{"formula": "a-SiO2 functionalized with OH at 4.1 groups/nm²", "case": "adsorbed product of the step O-H* + O-Hf(OMe)3* → (O)2Hf(OMe)2* + MeOH (earlier: Hf(OMe)4 monomer binds at O-H and loses OMe as MeOH), coverage 0.69 per nm²", "xc": "r2SCAN on r2SCAN+rVV10 geometries", "remark": "one small patch, and a learned potential made the glass; the surface is metastable, as it has a lower form; the product may have lower forms", "shift of the vacuum level by the adsorbate (relative to the adsorbate-free surface) [eV]": -0.49}